Simulation summary

silicon (Si), Pt$_{\mathrm{i}}$, neutral | HSE06 (remark: from a small supercell, whose images affect the defect strongly; rough, as an atom is too loosely held to be harmonic) | minimum principal value of the onsite force-constant tensor Φ$_{ii}$ of the platinum atom: 0.8 eV/Å² | Pt self-force constant in the principal direction of intermediate stiffness: 11.0 eV/Å² | on-site force constant of Pt along the stiffest direction: 11.0 eV/Å²